First-principles data

| Crystal | Case | Theory | Remark | Result |
|---|---|---|---|---|
| (0001)-oriented β-Si3N4 with 6.0 NH2 and 6.0 NH surface species per nm² | band of the bend of CH bonded to two C and Ru (mixed with the C-C stretch of CH bonded to two C and Ru; the 3rd highest in wavenumber of 4 such; 2 modes per cell) at the reacting site after the step N-H* + RuCp2 → N-Ru(C5H5)* + CpH, cell area 1.5 nm² | rev-vdW-DF2 | not checked against measurements; the product may have lower forms | IR intensity per cell with the field normal to the surface 4.6 km/mol |
| bare TiN(100) surface | surface Ti atom (bonded to 5 N, and to Cl of the adsorbate; 0.1 Å above the adsorbate-free surface's top heavy atom; one of 2 alike) beside reacted SOCl2 (split into OS (on Ti) and 2 × Cl (on Ti)), at a coverage of 0.86/nm² | r²SCAN on r²SCAN+rVV10 geometries | other products may be lower | Bader atomic charge q(Ti) in the electronic ground state 1.94 e; Ti Bader charge (core-hole state, incl. hole charge) 1.56 e |
| I-doped 2H-MoSe2 (P63/mmc) with 2.08% of Se sites substituted (6.7×10²⁰ cm⁻³) | layered crystal in bulk form, neutral dopant superlattice, r2SCAN+rVV10 cell parameters of the undoped host, SOC excluded | r²SCAN on r²SCAN+rVV10 geometries | the same calculation in HSE06 missed its lab check | m*e,opt of the undoped host in the RBA at matched carrier density 0.677 mₑ; unscreened plasma energy of the undoped host in the rigid-band approximation at the same electron concentration 1.17 eV |
| bare Ir(111) | band of the skeletal bend at Ti bonded to three Ir and three N (one mode per cell) at the reacting site after the step Ti(NMe2)4 → Ti(NMe2)3* + NMe2*, 1.0 nm² cell | DFT (PBEsol) | such values missed their lab check in r2SCAN+rVV10; the product may have lower forms | harmonic frequency ω 318 cm^-1 |
| encounter complex in the gas-phase protolytic reaction of TaH3F2 with H2 yielding TaH4F and HF | singlet state | PW6B95-D3(BJ)//ωB97X-D3(BJ) | not checked against measurements | H(298 K) − ΣH(free reactants, 298 K) -3.8 kJ mol⁻¹ |
| amorphous CaMgSi2O6 | reaction Mg-O + NH3 → Mg-NH2 + H-O of one molecule with one Mg-O bond, at one 2.1 Å bond picked for a low transition state, with the attacked Mg bonded to 5 O, and the leaving O to 1 Si, 2 Mg and 1 Ca at angles of 94°, 96° and 163° to the bond, with the molecule beside it, before it reacts | r²SCAN+rVV10 | a learned potential made the glass; other bonds change too | interatomic distance from the attacked Mg center to the leaving-group O 3.12 Å; Mg–N distance (attacked atom to the molecule's N) 2.11 Å; distance of the transferred hydrogen atom from the molecule's nitrogen atom 1.03 Å; O(leaving)–H(transferred) distance 2.29 Å |
| V_O–F pair near the SiO2/GaN heterointerface on the polar faces | 1.2 Å from the Ga-face GaN (0001) interface (interface 1) into the amorphous SiO2 | HSE06 hybrid DFT | one site in one model; not checked against measurements | binding energy of F referenced to interstitial F (4.2 Å into the amorphous SiO2), Fermi energy at the VBM of GaN, positive = bound 2.94 eV; Eb (>0 bound) vs. interstitial F at 4.2 Å in a-SiO2, EF at mid-gap of GaN 2.94 eV |
| the aqueous cleavage of the In-O bond of InCl2(H2O)-OIn(OH)2(H2O) (a cluster model of In2O3) by HF2⁻ | 3 further explicit waters, etchant at 1 mol/L, a path on which the metal first binds the new group | PBE0-D3(BJ)/SMD//B3LYP-D4 | this method missed its lab check; includes the metal's uptake of water; the metal may hold too few waters; forms with a further bridge, which can be much lower, were left out | relative Gibbs energy of IM3 (bond unbroken, new non-aqua ligand on the metal center, separated reactants = 0, 25 °C) -20.4 kJ mol⁻¹; ΔG(TS4) vs. separated reactants (In-O breaks, H transfer, 25 °C) -18.7 kJ mol⁻¹; relative Gibbs energy of the post-reaction complex (25 °C, separated reactants as zero) -22.0 kJ mol⁻¹ |
| Sc-doped antipolar orthorhombic Pbca HfO2 with 6.25% Sc on the cation sites and 1.56% charge-compensating O vacancies on the O sites | Hf30Sc2O63 SQS supercell, one configuration, matched to the polar phase's (111) plane at -1% biaxial strain, own lowest-energy orientation | HSE06 on r²SCAN+rVV10 geometries | not checked against measurements | HOMO energy relative to the polar Pca2_1 film, anion-aligned -0.12 eV; ΔEC relative to the polar Pca21 film (aligned at the anions) 0.01 eV |
| amorphous In-Ga-Zn oxide (In:Ga:Zn = 2:1:1) | O atom (bonded to 4 In; 3.75 Å from the defect) at interstitial H (charge -1; as a hydroxyl; nearest metals Zn at 2.6 Å, In at 2.7 Å, In at 3.0 Å, In at 3.1 Å and In at 3.1 Å) | HSE06 on r²SCAN geometries | such values missed their lab check; a learned potential made the glass; metals trap two of the electrons, and in HSE06 such forms are almost never as stable as charge +1; includes a lasting rearrangement of the glass | C_Q(¹⁷O) 1.22 MHz |
| Sn at the coincidence interface of Ru(0001) with O-terminated α-quartz SiO2(0001) | substituting on the most open Ru site, one solute atom per 0.82 nm², matched at 13:4 surface cells, rotated by 13.9°, SiO2 strained by -0.9% and -0.9% | r2SCAN meta-GGA | not checked against measurements; an idealized interface, with no sites tried inside the SiO2 | segregation energy relative to a substitutional site in bulk Ru (negative = favorable segregation) -1.38 eV |
| α-quartz SiO2(10-10) with 7.6 vicinal silanols per 100 Å² | etch step (*O)3SiF + HF(g) + NH3(g) → (*O)2SiF2 + *OH + NH3(g) (HF breaking the Si-O back bond, with NH3 as the proton's relay), 1.31 nm² surface cell | r²SCAN+rVV10 | this method missed its lab check on barriers; a better way to the gas may need less; a higher saddle may lie on the way; a proton is already shared or passed in the adsorbed state; the reference surface relaxed to a lower form | maximum energy increase from any state to any later state along the reaction path, counting desorption 2.12 eV |
| clean Ge(100)-p(2×2) surface with asymmetric dimers | C atom (bonded to H and 2 C; one of 2 alike) of intact adsorbed MgCp2, at a coverage of 0.78/nm² | HSE06 ΔSCF on r²SCAN+rVV10 geometries | its lab check passed, but had no case like this; partly dissociated, with a bond stretched by over 18%; less sure, as electrons probably drifted into a level that the hole pulls down | C 1s BE (vs. E_vac of the adsorbate-free surface, one-point calibration to experiment) 288.95 eV |
| 2H-WSe2 (P63/mmc) with Tc on 4.17% of the W sites (6.7×10²⁰ cm⁻³) | bulk layered crystal, periodic array of neutral dopants, at the undoped r2SCAN+rVV10 lattice, site symmetry mm2, no spin-orbit coupling | LAK on r²SCAN+rVV10 geometries | not checked against measurements; another form is close in energy, and other methods may prefer it; one dopant per cell can't show mixed charge states | no. of free carriers per dopant (host conduction or valence band) 0.00 |
| scandium substituting for aluminum near the interface of amorphous Al2O3 on amorphous InGaZnO4 | 0.5 Å into the amorphous Al2O3 from interface 2, at a site bonded to 4 O, Fermi level at the VBM of amorphous InGaZnO4, against hcp Sc and fcc Al | r2SCAN meta-GGA | one site in one model; not checked against measurements | ΔHf (q = 0) -0.31 eV |
| amorphous Si40O70 (SiOₓ, x = 1.75) | reaction Si-Si + HCl → Si-Cl + H-Si of one molecule with one Si-Si bond, molecule next to the bond, unreacted, typical Si–Si bond of 2.29 Å (attacked Si: 3 O, 1 Si, leaving Si: 3 O, 1 Si at 108°, 109°, 111° to the bond) | r²SCAN+rVV10 | the glass is a bond-switching model | distance between the attacked and leaving Si atoms 2.29 Å; Si–Cl distance (attacked atom to the molecule's Cl) 3.83 Å; distance of the transferred hydrogen atom from the molecule's chlorine atom 1.29 Å; Si(leaving)–H(transferred) distance 3.63 Å |
| amorphous ternary oxide containing gallium and zinc in a mole ratio of 5 to 1 | O atom (bonded to 3 Ga at 1.86 to 1.96 Å), pristine, quenched model 7 | HSE06 on r²SCAN geometries | such values missed their lab check; a learned potential made the glass | C_Q(¹⁷O) 7.13 MHz |
| amorphous ternary oxide containing indium and zinc in a mole ratio of 2 to 1 | O atom (bonded to 2 In and 2 Zn; 3.86 Å from the defect) at an O vacancy with one H 3.8 Å away (charge -1; as H on metal; the missing O was bonded to 3 In and 1 Zn; the metals nearest to the vacant site are Zn at 1.8 Å, In at 1.8 Å, In at 2.2 Å, Zn at 2.9 Å and In at 3.2 Å) | r2SCAN meta-GGA | not checked against measurements; a learned potential made the glass; it may ionize in a larger cell; metals trap two of the electrons, and in HSE06 such forms are almost never as stable as charge +1; without the cell's charged background, about 0.2 eV higher per unit of positive charge; with the core hole its sign may differ | O 1s binding energy shift in the initial-state approximation, relative to the O mean in the pristine film 0.01 eV; initial-state O 1s core-level shift (CLS) from the same atom's binding energy in the pristine structure 0.06 eV |
| amorphous multicomponent oxide with In, Ga and Zn cations in a mole ratio of 5:1:6 | O atom (bonded to 4 Zn; 2.63 Å from the defect) at an O vacancy holding one H (charge +1; as H on metal; the missing O was bonded to 2 In and 2 Zn; nearest metals Zn at 1.7 Å, In at 2.0 Å, In at 2.6 Å, Zn at 2.8 Å and Zn at 3.0 Å) | HSE06 on r²SCAN geometries | such values missed their lab check; a learned potential made the glass | C_Q(¹⁷O) -2.40 MHz |
| the reaction Mo(C6H6)2* → Mo(cyclo[CCHCHCHCHCH])(C6H6)* + H* on Si-terminated tetragonal MoSi2(112) precovered with 3.6 N(CH3)2 per nm² | 1.65 nm² cell | harmonic transition-state theory on r²SCAN+rVV10//rev-vdW-DF2 | the same calculation in rev-vdW-DF2 missed its lab check on clean surfaces' barriers; the surface itself rearranges; may be too fast, as any rise to the separated fragments isn't counted | log10(kf/s⁻¹) at 200 °C -0.3; log10(kf/s⁻¹) at 300 °C 1.8; log10(kf/s⁻¹) at 400 °C 3.3; log10 of the reactive sticking coefficient at 300 °C, neglecting site blocking by the layer -7.9 |
| amorphous multicomponent oxide with In, Ga and Zn cations in a mole ratio of 1:3:6 | O atom (bonded to 4 Zn; to 1 In and 4 Zn without the defect; 3.51 Å from the defect) at interstitial H (charge -1; as a hydroxyl; nearest metals Zn at 2.3 Å, Zn at 2.4 Å, Ga at 2.6 Å, Zn at 2.6 Å and In at 3.0 Å) | r2SCAN meta-GGA | not checked against measurements; a learned potential made the glass; metals trap two of the electrons, and in HSE06 such forms are almost never as stable as charge +1; includes a lasting rearrangement of the glass; without the cell's charged background, about 0.2 eV higher per unit of positive charge; with the core hole its sign may differ | O 1s binding energy shift in the initial-state approximation, relative to the O mean in the pristine film -0.24 eV; initial-state O 1s core-level shift (CLS) from the same atom's binding energy in the pristine structure -0.64 eV |
| rutile TiO2 | Cr-for-Ti substitution, charge 0, spin 1, about C2 symmetry, nucleus: Ti with 6 O at 1.90 to 2.01 Å, 2.93 Å from the atom with the most spin, mean of 2 alike | HSE06 hybrid DFT | - | spin-up minus spin-down electron count in the atom's Voronoi cell 0.007 electrons; local s-channel spin population (PAW-sphere projection) 0.002 electrons; net p-electron spin within the atom's projector augmented-wave sphere 0.001 electrons; d contribution to the site's PAW-sphere spin magnetisation 0.006 electrons |
| second intermediate in the aqueous cleavage of the Sn-N bond of SnF3-NHSn(OH)3 (a cluster model of the oxidised surface of a nitride of Sn) by H2O2 (keeping its O-O bond) | 3 further explicit waters, etchant at 1 mol/L, a path on which the metal first binds the new group; at this point: with the bond whole and a new group other than water on the metal | ωB97M-V/SMD//B3LYP-D4 | - | bond order (Wiberg) of the Sn–N linkage to the departing fragment 0.50; IAO partial charge of the central Sn 2.04 e; net atomic charge of the leaving N from IAO population analysis -0.95 e |
| β-Ga2O3 | F-for-O substitution adjacent to an In-for-Ga substitution, +1 charge state, on the gallium site coordinated by 6 O at 1.94 to 2.07 Å and the oxygen site coordinated by 3 Ga at 1.84 to 1.94 Å | r2SCAN meta-GGA | such values missed their lab check | ΔEB(O 1s) w.r.t. perfect bulk (initial-state approx., 1 atom, 3.2 Å from defect center) 0.34 eV; ΔEB(O 1s) w.r.t. perfect bulk (initial-state approx., 1 atom, 3.3 Å from defect center) 0.32 eV; ΔEB(O 1s) w.r.t. perfect bulk (initial-state approx., 1 atom, 3.7 Å from defect center) 0.55 eV; initial-state ΔEB(O 1s), defective minus perfect crystal, for a single atom 3.8 Å from the defect centre (lower signed value of 2 site types there) 0.29 eV; O 1s BE(defective) − BE(pristine), initial state only, single atom, higher-valued of 2 kinds of site at 3.8 Å from the defect centre 0.40 eV; ΔEB(O 1s) w.r.t. perfect bulk (initial-state approx., 1 atom, 3.9 Å from defect center) 0.51 eV |